Task: estimate the rev-vdW-DF2 result for MoHCp2 adsorbed on Si-terminated Mo5Si3(110).
Answer: C–H bond distance in the adsorbate 1.19 Å and Mo–H bond distance in the adsorbate 1.70 Å